Calculated properties

Task: estimate the PBEsol+DMFT result for tetragonal YCoAl5 in P4/mmm (ε = +3% along [100], all other strain components zero).
Answer: largest lasting moment of a d shell in the paramagnet 0.057 μB, largest instantaneous moment of a d shell 1.330 μB and mass enhancement of the quasiparticles 1.097

Task: estimate the PBEsol+DMFT result for tetragonal TiSe2 in I4_1/amd.
Answer: largest lasting moment of a d shell in the paramagnet 0.065 μB, largest instantaneous moment of a d shell 1.496 μB and mass enhancement of the quasiparticles 1.082